Relaxed structures from a DFT study of an ordered monolayer of the sulfonic acid C18H38O3S (R-SO3H → RSO3* + H*, R = octadecyl, H* on a surface anion) on bare hexagonal La2O3(0001)

They can include metastable forms, forms that only their symmetry keeps from distorting, and reference structures, such as a clean host or a free molecule. Many lattices were held, and may come from another functional. Learned potentials proposed many of the starting structures, and made any amorphous part.

A slab (36 C, 76 H, 12 La, 24 O and 2 S atoms), relaxed in rev-vdW-DF2 with the first 15 atoms held:
150
Lattice="-5.893 -3.4023 0 0 -6.8046 0 0 0 54" pbc="T T F"
O -1.966 -5.671 1
O -3.93 -2.269 1
O -0.001 -2.269 1
La -3.93 -4.537 1.603
La -0.001 -4.537 1.603
La -1.965 -1.135 1.603
O -3.931 -6.804 3.106
O -0.002 -6.804 3.106
O -1.966 -3.402 3.106
La -1.969 -5.674 4.585
La -3.933 -2.271 4.585
La -0.005 -2.271 4.585
O -3.933 -4.539 5.241
O -0.004 -4.539 5.241
O -1.968 -1.137 5.241
O -3.939 -8.992 7.055
O -1.906 -5.714 7.068
O -0.066 -2.3 7.055
La -3.899 -4.572 7.704
La -0.014 -4.53 7.748
La -1.976 -1.155 7.704
O -5.501 -3.388 9.039
O -2.346 -3.535 9.344
O -4.141 -6.46 9.393
H -0.42 -6.956 9.607
O -1.741 -7.657 10.201
La -3.893 -8.906 10.659
O -0.137 -4.689 10.702
La -0.092 -2.41 10.865
La -2.216 -5.499 11.014
O -4.232 -4.366 11.675
O -2.231 -2.652 12.499
H -4.475 -4.108 12.591
O -3.046 -7.2 12.81
O -0.683 -0.87 13.084
O -4.9 -9.025 13.308
O -5.574 -6.671 13.344
S -2.036 -1.379 13.255
O -1.377 -5.044 13.482
S -5.884 -8.04 13.772
H -2.445 -3.887 14.916
H -3.968 -3.046 14.995
C -2.245 -1.74 15.018
H -2.747 -7.649 15.421
C -2.95 -3.04 15.402
H -1.205 -1.73 15.383
C -5.778 -7.977 15.575
H -4.713 -7.865 15.823
H -0.029 -6.702 15.826
H -1.563 -5.853 15.857
H -0.392 -3.645 15.87
C -0.523 -5.796 16.215
H -3.215 -5.38 16.877
H -4.733 -4.51 16.913
C -2.989 -3.227 16.921
C -3.715 -4.511 17.34
H -1.962 -3.233 17.335
H -3.481 -2.356 17.396
C -0.509 -5.807 17.747
H -2.272 -7.038 17.904
H -0.772 -1.139 17.867
H -5.365 -9.188 18.123
H -0.983 -4.887 18.134
C -1.237 -7.036 18.292
H -4.083 -6.862 18.806
H -5.578 -5.947 18.853
C -3.798 -4.713 18.854
C -4.556 -5.977 19.27
H -2.778 -4.739 19.279
H -4.278 -3.83 19.315
C -1.275 -7.16 19.815
H -1.572 -2.496 19.824
H -3.06 -8.377 19.876
H -0.246 -0.375 20.214
H -1.739 -6.257 20.253
C -2.032 -1.601 20.28
H -4.939 -8.321 20.746
C -4.631 -6.176 20.786
H -0.532 -3.988 20.802
C -5.399 -7.43 21.212
H -3.609 -6.215 21.202
H -5.096 -5.287 21.25
H -2.404 -3.921 21.762
H -3.887 -2.987 21.821
C -2.092 -1.78 21.797
C -2.862 -3.03 22.229
H -1.066 -1.819 22.205
H -2.55 -7.691 22.258
H -5.782 -9.764 22.701
C -5.463 -7.622 22.729
H -1.369 -5.423 22.763
H -4.438 -7.665 23.136
C -0.342 -5.467 23.165
H -0.026 -3.326 23.193
H -3.247 -5.369 23.7
C -2.926 -3.228 23.745
H -4.726 -4.429 23.764
C -3.701 -4.477 24.17
H -1.9 -3.275 24.152
H -3.38 -2.336 24.213
H -2.199 -6.853 24.72
C -0.398 -5.654 24.683
H -0.72 -0.99 24.657
H -5.264 -9.102 25.086
C -1.171 -6.898 25.122
H -0.849 -4.758 25.148
H -4.087 -6.817 25.653
H -5.565 -5.874 25.716
C -3.762 -4.676 25.686
C -4.538 -5.922 26.12
H -2.736 -4.724 26.091
H -4.213 -3.782 26.154
C -1.227 -7.087 26.638
H -1.551 -2.423 26.607
H -3.029 -8.286 26.669
H -0.201 -0.329 27.042
H -1.678 -6.192 27.105
C -2.002 -1.527 27.072
H -4.917 -8.252 27.624
C -4.594 -6.11 27.639
H -0.502 -3.908 27.685
H -3.566 -6.154 28.038
C -5.367 -7.354 28.086
H -5.043 -5.213 28.101
H -2.378 -3.859 28.557
H -3.859 -2.92 28.614
C -2.059 -1.718 28.588
C -2.832 -2.964 29.019
H -1.033 -1.764 28.992
H -2.512 -7.629 29.054
H -5.73 -9.678 29.608
C -5.42 -7.535 29.607
H -1.32 -5.344 29.652
H -4.391 -7.573 30.006
H -5.873 -6.638 30.066
C -0.295 -5.378 30.061
H -3.202 -5.311 30.526
C -2.894 -3.153 30.535
H -4.696 -4.376 30.586
H -1.869 -3.19 30.939
C -3.66 -4.406 30.95
H -3.354 -2.262 30.997
C -0.359 -5.551 31.583
H -0.657 -0.915 31.631
H -2.164 -6.786 31.693
H -5.226 -8.983 31.99
C -1.117 -6.803 32.033
H -0.83 -4.659 32.033
H -3.692 -4.527 32.046
H -1.126 -6.89 33.131

A slab (36 C, 76 H, 12 La, 24 O and 2 S atoms), relaxed in rev-vdW-DF2 with the first 15 atoms held:
150
Lattice="-5.893 -3.4023 0 0 -6.8046 0 0 0 54" pbc="T T F"
O -1.966 -5.671 1
O -3.93 -2.269 1
O -0.001 -2.269 1
La -3.93 -4.537 1.603
La -0.001 -4.537 1.603
La -1.965 -1.135 1.603
O -3.931 -6.804 3.106
O -0.002 -6.804 3.106
O -1.966 -3.402 3.106
La -1.969 -5.674 4.585
La -3.933 -2.271 4.585
La -0.005 -2.271 4.585
O -3.933 -4.539 5.241
O -0.004 -4.539 5.241
O -1.968 -1.137 5.241
O -2.029 -5.665 7.077
O -0.036 -2.324 7.083
O -3.86 -2.241 7.073
La -5.889 -8.034 7.682
La -4.012 -4.502 7.706
La -1.874 -7.875 7.816
O -5.84 -10.173 8.826
O -5.379 -7.288 9.981
O -3.126 -4.46 10.033
O -2.652 -8.297 10.131
La -4.851 -9.59 10.771
La -1.293 -3.177 11.246
La -3.42 -6.374 11.376
O -5.459 -4.92 11.725
O -1.14 -5.693 11.804
H -5.595 -4.721 12.682
H -0.911 -5.714 12.757
O -2.794 -1.749 13.001
O -5.387 -7.164 13.123
O -2.67 -4.125 13.337
O -4.809 -3.008 13.551
S -3.369 -2.886 13.788
S -5.367 -6.687 14.557
O -0.243 -2.044 14.685
O -3.992 -6.609 15.045
H -5.755 -8.916 15.146
H -1.354 -4.591 15.074
C -0.328 -4.576 15.47
C -3.112 -2.643 15.539
H -3.533 -8.451 15.734
H -2.024 -2.559 15.664
H -3.325 -4.734 16.032
H -4.826 -3.867 16.007
C -3.773 -3.772 16.319
C -0.302 -4.46 16.991
H -0.507 -6.6 17.182
H -2.03 -5.747 17.185
H -5.152 -7.8 17.347
H -0.795 -3.531 17.327
C -1.001 -5.696 17.578
C -3.716 -3.622 17.843
H -3.956 -5.746 18.1
H -5.46 -4.858 18.11
H -2.672 -3.562 18.194
H -4.195 -2.68 18.162
C -4.421 -4.82 18.484
C -1.04 -5.777 19.104
H -1.294 -1.12 19.142
H -2.801 -7.031 19.17
H -0.012 -5.767 19.509
H -1.527 -4.876 19.52
C -1.776 -7.034 19.583
C -4.436 -4.864 20.012
H -4.705 -7.004 20.095
H -0.311 -2.696 20.131
H -3.403 -4.854 20.402
H -4.909 -3.95 20.415
C -5.173 -6.101 20.529
H -3.629 -8.43 21.117
C -1.848 -7.2 21.102
H -2.135 -2.542 21.073
H -0.826 -7.222 21.521
H -2.325 -6.309 21.55
C -2.606 -1.654 21.533
H -5.513 -8.385 22.054
C -5.221 -6.242 22.051
H -1.111 -4.062 22.102
H -4.193 -6.263 22.455
H -5.687 -5.344 22.494
C -0.084 -4.089 22.509
H -2.982 -3.99 23.012
C -2.679 -1.845 23.049
H -4.469 -3.063 23.068
H -3.146 -7.76 23.51
C -3.444 -3.1 23.477
H -1.656 -1.88 23.465
H -0.45 -6.408 24.003
C -0.143 -4.266 24.027
H -1.935 -5.478 24.06
H -5.011 -7.703 24.434
C -0.909 -5.516 24.466
H -0.604 -3.372 24.485
H -3.817 -5.434 24.966
H -5.301 -4.502 25.024
C -3.507 -3.291 24.994
C -4.275 -4.541 25.43
H -2.481 -3.33 25.402
H -3.966 -2.399 25.458
H -2.764 -6.913 26.012
C -0.969 -5.704 25.983
H -1.281 -1.041 25.952
H -5.836 -9.146 26.389
C -1.738 -6.953 26.417
H -1.426 -4.811 26.446
H -4.644 -6.871 26.925
C -4.333 -4.728 26.948
H -0.235 -2.536 26.983
C -5.101 -5.977 27.387
H -3.306 -4.768 27.352
H -4.789 -3.835 27.411
C -1.797 -7.143 27.934
H -2.106 -2.481 27.904
H -3.59 -8.353 27.958
H -0.771 -7.183 28.339
H -2.254 -6.25 28.398
C -2.565 -1.588 28.367
H -5.461 -8.304 28.886
C -5.158 -6.161 28.905
H -1.054 -3.975 28.934
H -4.131 -6.197 29.309
C -0.03 -4.009 29.345
H -5.617 -5.268 29.366
H -2.923 -3.924 29.855
H -4.415 -3.005 29.895
C -2.63 -1.78 29.884
H -3.095 -7.696 30.348
C -3.393 -3.035 30.312
H -1.605 -1.816 30.294
H -0.374 -6.339 30.829
H -1.87 -5.43 30.851
C -0.097 -4.196 30.863
H -4.968 -7.627 31.277
C -0.856 -5.457 31.285
H -0.57 -3.31 31.324
C -3.465 -3.22 31.83
H -3.729 -5.39 31.864
H -5.25 -4.483 31.901
H -2.442 -3.233 32.241
C -4.21 -4.484 32.263
H -3.945 -2.334 32.28
C -0.953 -5.652 32.798
H -1.506 -6.572 33.05
H -5.849 -9.13 33.26
H -1.473 -4.81 33.281
H -4.241 -4.58 33.36

A slab (36 C, 76 H, 12 La, 24 O and 2 S atoms), relaxed in rev-vdW-DF2 with the first 15 atoms held:
150
Lattice="-5.893 -3.4023 0 0 -6.8046 0 0 0 54" pbc="T T F"
O -1.966 -5.671 1
O -3.93 -2.269 1
O -0.001 -2.269 1
La -3.93 -4.537 1.603
La -0.001 -4.537 1.603
La -1.965 -1.135 1.603
O -3.931 -6.804 3.106
O -0.002 -6.804 3.106
O -1.966 -3.402 3.106
La -1.969 -5.674 4.585
La -3.933 -2.271 4.585
La -0.005 -2.271 4.585
O -3.933 -4.539 5.241
O -0.004 -4.539 5.241
O -1.968 -1.137 5.241
O -3.919 -9.061 7.018
O -1.948 -5.667 7.014
O -0.015 -2.285 7.06
La -5.887 -7.956 7.692
La -1.965 -7.93 7.698
La -3.974 -4.566 7.706
O -2.26 -3.535 9.098
O -5.762 -9.954 9.19
O -3.603 -6.806 9.207
H -1.577 -3.309 9.785
La -4.098 -8.899 10.656
La -1.887 -5.901 10.662
O -0.2 -4.152 10.793
O -1.757 -1.432 10.888
O -3.814 -4.472 11.578
La -0.065 -2.251 12.041
H -3.487 -4.323 12.498
O -5.889 -9.776 12.787
O -3.62 -8.034 12.963
O -2.182 -5.589 13.394
S -0.754 -5.496 13.734
O -0.272 -4.109 13.744
O -1.516 -1.701 14.103
S -2.992 -1.795 14.181
O -3.451 -3.145 14.498
H -4.614 -7.416 15.334
H -3.098 -6.53 15.265
C -0.503 -6.021 15.43
H -5.306 -9.54 15.53
C -3.532 -7.512 15.496
H -0.942 -7.021 15.517
H -2.176 -4.872 16.212
H -0.662 -4.001 16.198
C -1.094 -4.997 16.4
C -3.223 -7.986 16.912
H -3.645 -2.191 17.071
H -2.133 -1.283 17.067
H -4.9 -6.89 17.712
H -3.401 -5.991 17.723
C -3.82 -6.993 17.914
C -0.852 -5.374 17.864
H -5.662 -8.884 18.05
H -1.285 -6.364 18.082
H -2.52 -4.211 18.604
H -0.994 -3.342 18.596
C -1.44 -4.332 18.817
C -3.621 -7.347 19.388
H -4.066 -8.339 19.601
H -2.541 -7.458 19.608
H -5.307 -6.183 20.067
H -3.793 -5.306 20.069
C -4.235 -6.289 20.307
C -1.251 -4.653 20.3
H -1.696 -5.636 20.528
H -0.177 -4.76 20.526
H -2.943 -3.479 20.964
H -1.421 -2.601 20.966
C -1.867 -3.587 21.206
C -4.08 -6.56 21.803
H -4.53 -7.54 22.056
H -3.006 -6.658 22.056
H -5.781 -5.365 22.395
H -4.264 -4.49 22.397
C -4.715 -5.462 22.661
C -1.712 -3.858 22.702
H -2.161 -4.835 22.952
H -0.643 -3.956 22.955
H -3.418 -2.668 23.295
H -1.898 -1.787 23.298
C -2.347 -2.765 23.561
C -4.591 -5.681 24.17
H -5.045 -6.654 24.443
H -3.522 -5.773 24.446
H -4.786 -3.596 24.707
H -0.41 -1.07 24.704
C -5.24 -4.562 24.988
C -2.218 -2.992 25.067
H -2.672 -3.961 25.336
H -1.152 -3.082 25.338
H -3.932 -8.589 25.606
H -2.412 -7.71 25.608
C -2.865 -1.876 25.888
C -5.135 -4.748 26.504
H -5.591 -5.715 26.791
H -4.069 -4.834 26.794
H -5.336 -9.457 27.002
H -0.96 -6.934 26.998
C -5.793 -3.613 27.293
C -2.755 -2.069 27.401
H -3.211 -3.034 27.686
H -1.693 -2.154 27.687
H -4.475 -7.657 27.899
H -2.955 -6.777 27.9
C -3.411 -7.743 28.194
C -5.702 -3.777 28.812
H -4.639 -3.863 29.111
H -0.268 -1.338 29.109
H -1.528 -5.953 29.293
H -0.008 -5.078 29.294
C -0.468 -6.038 29.589
C -3.313 -7.913 29.71
H -3.767 -8.876 30.004
H -2.252 -7.999 30.003
H -5.035 -6.69 30.193
H -3.513 -5.811 30.192
C -3.971 -6.774 30.49
C -0.376 -6.198 31.107
H -5.206 -9.686 31.405
H -0.834 -7.162 31.405
H -2.094 -4.97 31.593
H -0.578 -4.096 31.591
C -1.034 -5.057 31.887
C -3.876 -6.936 32.007
H -4.336 -7.896 32.301
H -2.815 -7.02 32.3
H -5.596 -5.712 32.495
H -4.074 -4.834 32.493
C -4.532 -5.798 32.788
C -0.937 -5.222 33.405
H -5.767 -8.709 33.7
H -1.394 -6.184 33.703
H -2.651 -4.001 33.891
H -1.133 -3.126 33.888
C -1.593 -4.082 34.187
C -4.433 -5.967 34.306
H -4.889 -6.928 34.592
H -3.372 -6.052 34.591
H -4.627 -3.859 34.853
H -0.269 -1.345 34.856
C -5.088 -4.832 35.093
C -1.493 -4.251 35.703
H -1.98 -5.183 36.035
H -0.443 -4.299 36.033
H -4.998 -4.986 36.18
H -1.973 -3.416 36.237

A slab (36 C, 76 H, 16 La, 30 O and 2 S atoms), relaxed in rev-vdW-DF2 with the first 20 atoms held:
160
Lattice="-7.8573 0 0 0 -6.8046 0 0 0 54" pbc="T T F"
O -5.894 -5.671 1
O -1.966 -5.671 1
O -3.93 -2.268 1
O -0.001 -2.268 1
La -3.93 -4.537 1.603
La -0.001 -4.537 1.603
La -5.894 -1.135 1.603
La -1.965 -1.135 1.603
O -5.895 -3.402 3.106
O -1.966 -3.402 3.106
O -3.931 0 3.106
O -0.002 0 3.106
La -5.898 -5.674 4.585
La -1.969 -5.674 4.585
La -3.933 -2.271 4.585
La -0.005 -2.271 4.585
O -3.933 -4.539 5.241
O -0.004 -4.539 5.241
O -5.897 -1.137 5.241
O -1.969 -1.137 5.241
O -5.828 -5.612 7.016
O -0.03 -2.222 6.984
O -2.015 -5.754 7.188
O -3.945 -2.312 7.153
La -3.921 -4.556 7.742
La -7.826 -4.504 7.688
La -5.958 -1.074 7.744
La -1.96 -1.243 7.752
O -1.444 -3.636 9.235
O -7.631 -6.512 9.315
O -4.518 -0.138 9.416
O -6.251 -3.045 9.495
O -2.117 -1.18 10.221
O -3.91 -4.355 10.318
La -1.971 -5.653 10.487
La -5.895 -5.514 10.741
La -4.18 -2.121 10.84
La -0.165 -2.241 10.865
O -0.237 -4.539 11.709
O -6.071 -0.865 11.833
H -0.152 -4.822 12.645
O -0.959 -0.296 12.635
O -3.326 -6.528 12.674
O -5.32 -3.629 12.747
H -6.339 -0.942 12.772
O -2.642 -2.027 13.151
S -2.273 -0.601 13.255
O -7.343 -2.609 13.68
S -6.258 -3.583 13.913
O -6.724 -4.935 14.247
H -1.362 -5.004 14.373
H -5.01 -0.884 14.849
H -3.011 -5.032 15.012
C -2.06 -0.163 14.972
C -1.999 -5.45 15.153
H -4.288 -3.242 15.171
C -5.342 -2.977 15.349
H -1.114 -0.657 15.252
H -6.591 -1.224 15.548
H -2.881 -0.626 15.537
C -5.522 -1.486 15.623
H -0.78 -3.098 15.887
H -5.726 -3.582 16.187
H -4.469 -5.886 16.538
C -1.426 -5.061 16.515
H -0.404 -5.477 16.597
H -2.386 -3.124 16.623
C -1.365 -3.546 16.713
C -5.007 -1.12 17.019
H -3.968 -1.483 17.15
H -6.094 -6.061 17.191
C -5.054 -6.425 17.307
H -2.019 -5.521 17.329
H -0.142 -1.142 17.515
H -5.602 -1.664 17.778
H -7.6 -3.543 18.146
C -0.773 -3.142 18.063
H -3.872 -4.072 18.182
H -1.775 -1.229 18.181
C -0.75 -1.632 18.3
C -4.527 -6.068 18.696
H -3.508 -6.485 18.819
H -5.508 -4.145 18.846
H -1.346 -3.628 18.877
C -4.488 -4.564 18.96
H -7.478 -6.031 19.146
H -5.145 -6.565 19.469
C -0.214 -1.241 19.677
H -1.247 -6.15 19.82
H -3.283 -2.206 19.807
H -7.04 -1.631 19.794
C -0.215 -6.538 19.931
C -3.944 -4.197 20.34
H -2.925 -4.617 20.455
H -4.92 -2.271 20.466
H -0.813 -1.746 20.46
C -3.901 -2.69 20.588
H -6.91 -4.15 20.772
H -4.558 -4.684 21.122
C -7.533 -6.153 21.308
H -6.507 -6.555 21.425
H -0.683 -4.242 21.442
H -2.736 -0.309 21.433
C -7.514 -4.645 21.556
C -3.364 -2.312 21.968
H -0.281 -6.648 22.092
H -2.339 -2.717 22.087
H -4.369 -0.401 22.101
C -3.343 -0.804 22.217
H -6.337 -2.262 22.4
H -3.973 -2.806 22.749
C -6.973 -4.263 22.933
H -2.191 -5.219 23.067
H -5.949 -4.671 23.051
H -0.112 -2.348 23.065
C -6.946 -2.756 23.182
C -2.803 -0.424 23.595
H -3.818 -5.324 23.745
H -7.581 -4.754 23.718
H -1.775 -0.822 23.708
C -2.789 -5.722 23.852
H -5.78 -0.373 24.042
H -3.404 -0.926 24.378
C -6.407 -2.38 24.562
H -1.636 -3.333 24.718
H -5.382 -2.786 24.676
H -7.41 -0.469 24.712
C -6.385 -0.874 24.822
C -2.242 -5.349 25.229
H -1.212 -5.744 25.331
H -7.014 -2.879 25.342
H -3.263 -3.448 25.396
C -2.233 -3.844 25.499
H -5.225 -5.299 25.697
H -2.835 -5.86 26.011
C -5.841 -0.508 26.203
H -4.814 -0.911 26.309
H -6.85 -5.407 26.376
H -1.086 -1.457 26.379
C -5.823 -5.81 26.477
C -1.686 -3.477 26.879
H -0.654 -3.868 26.978
H -6.444 -1.016 26.981
H -2.714 -1.581 27.052
C -1.683 -1.974 27.155
H -4.682 -3.407 27.364
H -2.278 -3.993 27.659
H -4.242 -5.85 27.945
C -5.27 -5.452 27.856
H -0.534 -6.379 28.04
C -5.266 -3.948 28.127
H -6.291 -3.542 28.102
C -1.144 -1.609 28.539
H -5.864 -5.969 28.632
H -0.119 -2.011 28.648
H -2.155 -6.493 28.757
C -1.134 -0.103 28.798
H -4.836 -3.709 29.113
H -1.752 -2.118 29.311
H -0.715 -6.666 29.788

A slab (36 C, 76 H, 16 La, 30 O and 2 S atoms), relaxed in rev-vdW-DF2 with the first 20 atoms held:
160
Lattice="-7.8573 0 0 0 -6.8046 0 0 0 54" pbc="T T F"
O -5.894 -5.671 1
O -1.966 -5.671 1
O -3.93 -2.268 1
O -0.001 -2.268 1
La -3.93 -4.537 1.603
La -0.001 -4.537 1.603
La -5.894 -1.135 1.603
La -1.965 -1.135 1.603
O -5.895 -3.402 3.106
O -1.966 -3.402 3.106
O -3.931 0 3.106
O -0.002 0 3.106
La -5.898 -5.674 4.585
La -1.969 -5.674 4.585
La -3.933 -2.271 4.585
La -0.005 -2.271 4.585
O -3.933 -4.539 5.241
O -0.004 -4.539 5.241
O -5.897 -1.137 5.241
O -1.969 -1.137 5.241
O -5.827 -5.612 7.016
O -0.029 -2.223 6.984
O -2.016 -5.755 7.187
O -3.945 -2.312 7.153
La -3.921 -4.555 7.742
La -7.825 -4.505 7.687
La -5.958 -1.074 7.745
La -1.959 -1.243 7.752
O -1.445 -3.638 9.231
O -7.635 -6.516 9.312
O -4.52 -0.137 9.417
O -6.253 -3.046 9.496
O -2.122 -1.185 10.222
O -3.912 -4.353 10.317
La -1.973 -5.654 10.482
La -5.896 -5.514 10.741
La -4.184 -2.121 10.844
La -0.17 -2.242 10.865
O -0.238 -4.542 11.705
O -6.078 -0.864 11.833
H -0.155 -4.826 12.641
O -0.97 -0.292 12.636
O -3.336 -6.516 12.662
O -5.321 -3.629 12.752
H -6.346 -0.938 12.773
O -2.66 -2.01 13.17
S -2.286 -0.584 13.257
O -7.354 -2.616 13.674
S -6.266 -3.586 13.913
O -6.728 -4.939 14.247
H -1.368 -4.97 14.354
H -5.013 -0.886 14.832
H -3.025 -4.987 14.971
C -2.078 -0.121 14.968
C -2.017 -5.406 15.13
H -4.309 -3.246 15.191
H -1.133 -0.61 15.259
C -5.364 -2.971 15.352
H -6.602 -1.207 15.521
H -2.901 -0.575 15.537
C -5.536 -1.476 15.608
H -0.797 -3.049 15.859
H -5.763 -3.563 16.192
H -4.502 -5.865 16.509
C -1.46 -5.003 16.496
H -0.442 -5.425 16.596
H -2.409 -3.059 16.583
C -1.391 -3.487 16.683
C -5.029 -1.099 17.004
H -3.99 -1.457 17.143
H -6.126 -6.044 17.161
C -5.085 -6.402 17.281
H -2.067 -5.452 17.306
H -0.156 -1.088 17.488
H -5.627 -1.64 17.763
C -0.807 -3.082 18.037
H -3.912 -4.04 18.145
H -7.638 -3.49 18.129
H -1.794 -1.159 18.145
C -0.773 -1.572 18.27
C -4.561 -6.035 18.669
H -3.54 -6.448 18.795
H -5.548 -4.114 18.812
H -1.391 -3.56 18.848
C -4.526 -4.53 18.926
H -7.493 -5.975 19.119
H -5.178 -6.531 19.443
C -0.241 -1.182 19.65
H -1.266 -6.086 19.784
H -3.311 -2.173 19.766
H -7.07 -1.577 19.772
C -0.236 -6.479 19.901
C -3.981 -4.159 20.304
H -2.963 -4.582 20.42
H -4.95 -2.229 20.422
H -0.847 -1.683 20.43
C -3.933 -2.652 20.548
H -6.933 -4.092 20.743
H -4.596 -4.642 21.088
C -7.56 -6.093 21.28
H -6.535 -6.497 21.403
H -0.708 -4.182 21.407
H -2.747 -0.28 21.388
C -7.54 -4.585 21.526
C -3.398 -2.274 21.927
H -4.384 -0.352 22.045
H -0.312 -6.586 22.063
H -2.378 -2.688 22.052
C -3.363 -0.766 22.17
H -6.362 -2.204 22.362
H -4.014 -2.759 22.708
C -7.003 -4.2 22.904
H -2.197 -5.188 23.013
H -5.981 -4.61 23.027
H -0.138 -2.281 23.025
C -6.973 -2.692 23.146
C -2.829 -0.384 23.549
H -3.829 -5.274 23.682
H -7.615 -4.687 23.688
H -1.806 -0.792 23.672
C -2.804 -5.681 23.797
H -5.798 -0.308 23.995
H -3.441 -0.876 24.33
C -6.435 -2.31 24.524
H -5.412 -2.719 24.643
H -1.643 -3.295 24.657
H -7.432 -0.395 24.658
C -6.408 -0.803 24.775
C -2.262 -5.304 25.175
H -1.235 -5.705 25.286
H -3.275 -3.398 25.323
H -7.046 -2.802 25.306
C -2.248 -3.798 25.436
H -5.244 -5.226 25.643
H -2.864 -5.807 25.956
C -5.87 -0.431 26.156
H -6.873 -5.324 26.313
H -1.1 -1.409 26.316
H -4.845 -0.836 26.27
C -5.848 -5.731 26.422
C -1.709 -3.426 26.818
H -0.68 -3.819 26.927
H -6.477 -0.932 26.935
H -2.735 -1.528 26.973
C -1.706 -1.922 27.088
H -4.71 -3.325 27.304
H -2.309 -3.937 27.596
C -5.302 -5.367 27.803
H -4.275 -5.766 27.899
H -0.578 -6.319 27.978
H -6.322 -3.455 28.036
C -5.298 -3.862 28.067
C -1.179 -1.553 28.475
H -5.901 -5.881 28.578
H -0.153 -1.949 28.592
H -2.203 -6.442 28.684
C -1.18 -0.047 28.733
H -4.871 -3.619 29.053
H -1.79 -2.064 29.243
H -0.769 -6.606 29.725

A slab (36 C, 76 H, 16 La, 30 O and 2 S atoms), relaxed in rev-vdW-DF2 with the first 20 atoms held:
160
Lattice="-7.8573 0 0 0 -6.8046 0 0 0 54" pbc="T T F"
O -5.894 -5.671 1
O -1.966 -5.671 1
O -3.93 -2.268 1
O -0.001 -2.268 1
La -3.93 -4.537 1.603
La -0.001 -4.537 1.603
La -5.894 -1.135 1.603
La -1.965 -1.135 1.603
O -5.895 -3.402 3.106
O -1.966 -3.402 3.106
O -3.931 0 3.106
O -0.002 0 3.106
La -5.898 -5.674 4.585
La -1.969 -5.674 4.585
La -3.933 -2.271 4.585
La -0.005 -2.271 4.585
O -3.933 -4.539 5.241
O -0.004 -4.539 5.241
O -5.897 -1.137 5.241
O -1.969 -1.137 5.241
O -3.934 -2.29 6.974
O -0.006 -2.3 6.959
O -5.891 -5.624 7.243
O -1.978 -5.625 7.246
La -5.913 -1.179 7.704
La -1.956 -1.18 7.705
La -3.935 -4.452 7.769
La -0.006 -4.467 7.763
O -5.889 -2.991 9.262
O -1.984 -2.99 9.264
O -3.939 -0.46 9.414
O -0.006 -0.538 9.383
O -0.008 -4.787 10.203
O -3.937 -4.696 10.316
La -5.877 -5.882 10.739
La -1.995 -5.88 10.738
La -0.006 -2.46 10.719
La -3.936 -2.401 10.691
O -5.891 -1.311 11.819
O -1.98 -1.31 11.817
O -3.936 -6.021 12.623
O -6.639 -4.108 12.69
O -1.243 -4.109 12.689
O -0.012 -6.215 12.808
H -5.872 -1.115 12.784
H -1.999 -1.115 12.781
S -0.012 -4.792 13.192
S -3.937 -6.213 14.119
H -4.834 -4.061 14.265
H -3.048 -4.059 14.268
O -5.178 -0.058 14.558
O -2.694 -0.052 14.56
C -3.941 -4.518 14.726
H -6.986 -2.623 14.822
H -0.898 -2.622 14.823
C -0.014 -4.592 14.958
H -6.974 -5.129 15.313
H -0.912 -5.129 15.311
C -0.013 -3.097 15.284
H -4.822 -2.359 16.1
H -3.07 -2.357 16.094
C -3.944 -4.338 16.241
H -6.974 -0.846 16.519
H -0.887 -0.836 16.519
C -3.944 -2.839 16.573
H -4.829 -4.833 16.682
H -3.059 -4.832 16.684
C -0.012 -2.793 16.781
C -0.004 -1.283 17.018
H -6.986 -3.256 17.261
H -0.901 -3.247 17.261
H -3.054 -0.554 17.825
H -4.817 -0.55 17.83
C -3.94 -2.513 18.066
H -6.967 -5.752 18.211
H -0.88 -5.746 18.211
C -3.935 -1.003 18.324
C -0.002 -0.898 18.495
H -4.823 -2.97 18.556
H -3.055 -2.974 18.55
C -7.854 -6.191 18.713
H -6.977 -1.344 18.995
H -0.888 -1.337 18.995
H -4.806 -5.466 19.547
H -3.039 -5.473 19.547
C -3.93 -0.625 19.806
H -6.968 -3.836 19.909
H -0.878 -3.835 19.913
C -3.924 -5.918 20.044
C -7.852 -5.793 20.187
H -4.814 -1.07 20.306
H -3.047 -1.077 20.301
C -7.851 -4.283 20.41
H -6.969 -6.238 20.685
H -0.878 -6.237 20.687
H -4.803 -3.568 21.266
H -3.036 -3.571 21.264
C -3.923 -5.53 21.523
H -6.96 -1.937 21.617
H -0.87 -1.932 21.626
C -3.92 -4.019 21.76
C -7.848 -3.893 21.887
H -4.807 -5.977 22.021
H -3.041 -5.981 22.021
C -7.842 -2.383 22.119
H -6.964 -4.342 22.383
H -0.874 -4.338 22.386
H -4.795 -1.671 22.991
H -3.028 -1.678 22.982
C -3.917 -3.635 23.241
H -6.934 -0.048 23.327
H -0.843 -0.031 23.346
C -3.91 -2.125 23.481
C -7.833 -1.999 23.597
H -4.801 -4.082 23.738
H -3.035 -4.088 23.736
C -7.817 -0.489 23.833
H -6.951 -2.456 24.089
H -0.861 -2.439 24.097
H -4.763 -6.58 24.717
H -2.997 -6.6 24.697
H -6.882 -4.969 25.049
C -3.899 -1.744 24.962
H -0.791 -4.939 25.068
C -3.88 -0.235 25.202
C -7.796 -0.109 25.313
H -4.784 -2.187 25.462
H -3.018 -2.205 25.452
C -7.768 -5.405 25.554
H -6.916 -0.575 25.798
H -0.825 -0.545 25.815
H -4.712 -4.681 26.404
H -2.946 -4.71 26.388
C -3.858 -6.649 26.681
H -6.836 -3.078 26.787
H -0.744 -3.054 26.791
C -3.832 -5.136 26.899
C -7.746 -5.028 27.035
H -4.742 -0.275 27.191
H -2.976 -0.302 27.172
C -7.724 -3.521 27.282
H -6.865 -5.493 27.519
H -0.775 -5.466 27.535
H -2.901 -2.79 28.036
H -4.663 -2.761 28.05
C -3.811 -4.72 28.37
C -3.785 -3.202 28.558
H -6.83 -1.167 28.554
H -0.75 -1.169 28.555
C -7.717 -3.15 28.765
H -2.929 -5.169 28.869
H -4.697 -5.141 28.886
C -7.718 -1.641 29.006
H -6.833 -3.606 29.249
H -0.742 -3.606 29.253
C -3.766 -2.764 30.021
H -3.748 -1.666 30.113
H -7.718 -1.398 30.08
H -2.88 -3.159 30.544
H -4.657 -3.13 30.557
